First-principles data

Q: What does r²SCAN+rVV10 give for a substrate-free ZrO2 film 5 cation layers thick, cut parallel to the (111) plane of the non-polar Pbcn crystal (indexed on a 5.0 × 5.6 × 5.2 Å cell, with 1 HF taken up on each face per 48 Å² cell) (remark: not checked against measurements; the Pbcn crystal isn't quite a minimum; it may have no barrier to the lower form; only metastable)?
A: The magnitude of the in-plane cation–anion polar displacement at the film center is 0.115 angstrom and the absolute out-of-plane polar displacement of the cations with respect to the anions at mid-film is 0.003 angstrom.